Calculated properties

compound; symmetry; method; ΔE_mix vs. Pm InAl5Sb6 and Pm InAl5As6 [meV atom⁻¹]
InAl5Sb2As4; Pm; LDA; 33.55